First-principles data

1. the reaction SiH3Cl* → SiH2Cl* + H* on Ru/Si-terminated CsCl-type RuSi(110): harmonic transition-state theory on r2SCAN+rVV10//rev-vdW-DF2 (remark: the same calculation in rev-vdW-DF2 missed its lab check on barriers; it probably has a faster way to split) log10 of the forward rate constant in s⁻¹ at 200 °C 9.4, log10 of the forward rate constant in s⁻¹ at 300 °C 10.1, log10 of the forward rate constant in s⁻¹ at 400 °C 10.7, log10 of the reverse reaction rate per site in s⁻¹ at unit coverages and 300 °C 9.9, log₁₀ of the surface reaction probability per collision from the gas phase at 300 °C 0.0
2. GaMe3 adsorbed on amorphous Si2N2O with 1.7 NH2, 3.4 OH and 3.4 NH per nm², molecularly adsorbed at 0.85 per nm²: HSE06-D3//r2SCAN+rVV10 (remark: not checked against measurements; one small patch, and a learned potential made the glass; the surface is metastable, as it has a lower form) adsorption energy (negative if bound) -1.02 eV
3. α-Al₂O₃ in R-3c, native O interstitial (Oᵢ), μ_tot(q = +1) = 1 μB, μ_tot(q = 0) = 0 μB: HISS (remark: such values missed their lab check) vertical PL energy, conduction band electron captured by the defect at q = +1 5.81 eV, vertical photoionization energy for hole emission from charge state +1 3.63 eV
4. the reaction Si3H8* → SiH3SiHSiH3* + H* on Si-terminated CoSi2(111) precovered with 16.1 Si per nm², 1.12 nm² cell: harmonic transition-state theory on rev-vdW-DF2 (remark: this method missed its lab check on clean surfaces' barriers) log10 of the forward rate constant in s⁻¹ at 200 °C 7.6, log10 of the forward rate constant in s⁻¹ at 300 °C 8.4, log10 of the forward rate constant in s⁻¹ at 400 °C 9.0, log10 of the reverse reaction rate per site in s⁻¹ at unit coverages and 300 °C 0.6, log₁₀ of the surface reaction probability per collision from the gas phase at 300 °C -4.1